Calculated properties

bare Mo(110) slab, surface Mo atom (bonded to 10 Mo, and to C and S of the adsorbate; 0.2 Å above the adsorbate-free surface's top heavy atom) beside reacted thiophene (rearranged), coverage 0.89 per nm² by RPBE ΔSCF on r2SCAN+rVV10 geometries (remark: its lab check passed, but had no case like this; other products may be lower) → EB(Mo 3d5/2) (EF = 0, calibrated to one experimental line) 227.77 eV, Mo 3d5/2 relative binding energy (substrate line set to zero) -0.12 eV